Calculations on a Si atom (bonded to 1 F at 1.58 Å and 3 O at 1.61 Å; bonded to the added F; 5.7 Å into the amorphous SiO2 from the interface) at a Si dangling bond (backed by three O) with added F (charge 0; 5.6 Å into the amorphous SiO2 from the interface) in a stack of SiO2/Si(001) system with nitrogen incorporation with r2SCAN ΔSCF on HSE06 geometries (remark: atoms' shifts narrowly missed their lab check; one small model of the interface; the frozen core made Si's shifts 12% too large in test molecules; includes this model's interface dipole) yield a ΔE_B(Si 2p) referenced to the mean E_B inside the Si without the defect of 4.59 eV.